Ca2Pt3AuAl4 intermetallic [P-4m2, No. 115] by r²SCAN → magnitude of C_Q(Au) 205 MHz, highest nuclear quadrupole resonance frequency of gold 103 MHz
cesium mercury aluminum sulfide (CsHg2AlS4) [I222, No. 23] by r2SCAN+rVV10 → magnitude of C_Q(Hg) 643 MHz, highest nuclear quadrupole resonance frequency of mercury 322 MHz
PdAu2Bi [Pmmn] by r²SCAN → magnitude of C_Q(Au) 162 MHz, highest nuclear quadrupole resonance frequency of gold 81.8 MHz
Cu3AuSn intermetallic [P213, No. 198] by r²SCAN → magnitude of C_Q(Au) 21.6 MHz, highest nuclear quadrupole resonance frequency of gold 10.8 MHz
lanthanum iridium oxide (La6IrO12) [R-3, No. 148] by r²SCAN → magnitude of C_Q(Ir) 142 MHz, highest nuclear quadrupole resonance frequency of iridium 71.0 MHz
Ca3La2Ir2 intermetallic [C2/m, No. 12] by r²SCAN → magnitude of C_Q(Ir) 426 MHz, highest nuclear quadrupole resonance frequency of iridium 218 MHz
bismuth gold tin telluride (BiAuSnTe3) [P21/m, No. 11] by r2SCAN+rVV10 → magnitude of C_Q(Au) 123 MHz, highest nuclear quadrupole resonance frequency of gold 66.1 MHz
Nb3AuZn intermetallic [P213, No. 198] by r²SCAN → magnitude of C_Q(Au) 166 MHz, highest nuclear quadrupole resonance frequency of gold 82.9 MHz
BaAu2GaAl intermetallic [I-4m2, No. 119] by r²SCAN → magnitude of C_Q(Au) 88.1 MHz, highest nuclear quadrupole resonance frequency of gold 44.1 MHz
calcium rhodium iridium antimonide (Ca2Rh3IrSb4) [P-4m2, No. 115] by r²SCAN → magnitude of C_Q(Ir) 97.9 MHz, highest nuclear quadrupole resonance frequency of iridium 48.9 MHz
silver nickel cobalt fluoride (Ag2NiCoF7) [Imma, No. 74] by r2SCAN+U → magnitude of C_Q(Co) 179 MHz, highest nuclear quadrupole resonance frequency of cobalt 35.5 MHz
NiIr4 intermetallic [I4/m, No. 87] by r²SCAN → magnitude of C_Q(Ir) 87.2 MHz, highest nuclear quadrupole resonance frequency of iridium 49.8 MHz
ScRh6Ir intermetallic [P4/mmm, No. 123] by r²SCAN → magnitude of C_Q(Ir) 153 MHz, highest nuclear quadrupole resonance frequency of iridium 76.5 MHz
Zr3Ir2PdAl3 intermetallic [P-62m, No. 189] by r²SCAN → magnitude of C_Q(Ir) 882 MHz, highest nuclear quadrupole resonance frequency of iridium 441 MHz
K2IrCl5·H2O [Pnma, No. 62] by r²SCAN → magnitude of C_Q(Ir) 56.0 MHz, highest nuclear quadrupole resonance frequency of iridium 31.8 MHz
HfNiRhAu intermetallic [Pmmm, No. 47] by r²SCAN → magnitude of C_Q(Au) 138 MHz, highest nuclear quadrupole resonance frequency of gold 70.0 MHz
Ba2NiIr [R3m] by r2SCAN+rVV10 → magnitude of C_Q(Ir) 216 MHz, highest nuclear quadrupole resonance frequency of iridium 108 MHz
bismuth gold oxide (BiAuO3) [Cmcm, No. 63] by r²SCAN → magnitude of C_Q(Au) 180 MHz, highest nuclear quadrupole resonance frequency of gold 90.1 MHz
bismuth mercury fluoride (BiHgF5) [C2/c, No. 15] by r²SCAN → magnitude of C_Q(Hg) 298 MHz, highest nuclear quadrupole resonance frequency of mercury 152 MHz
MnIr2Pt [P4/mmm] by r²SCAN → magnitude of C_Q(Ir) 102 MHz, highest nuclear quadrupole resonance frequency of iridium 51.4 MHz, principal EFG component V_zz at the Pt site -6.18 ×10²¹ V/m², η_Q(Pt) 0.30
BaIrIn [C2/m] by r²SCAN → magnitude of C_Q(Ir) 328 MHz, highest nuclear quadrupole resonance frequency of iridium 167 MHz
MgIr4Zn2Sn intermetallic [P4/mmm, No. 123] by r²SCAN → magnitude of C_Q(Ir) 55.8 MHz, highest nuclear quadrupole resonance frequency of iridium 28.6 MHz
Ba2HO6Os [Cm, No. 8] by r²SCAN → magnitude of C_Q(Os) 466 MHz, highest nuclear quadrupole resonance frequency of osmium 258 MHz
strontium mercury fluoride (SrHg4F10) [I4/m, No. 87] by r²SCAN → magnitude of C_Q(Hg) 10.2 MHz, highest nuclear quadrupole resonance frequency of mercury 5.59 MHz